Calculated properties

Compound, Symmetry, Theory, Correction by the RPA to the formation energy [eV per atom]
cesium potassium antimonide CsK2Sb, "Fm-3m, #225", derived from r²SCAN and from the RPA on formation and cohesion (on PBE's orbitals), 0.05
γ-ZrNiH3, -, derived from r²SCAN and from the RPA on formation and cohesion (on PBE's orbitals), 0.09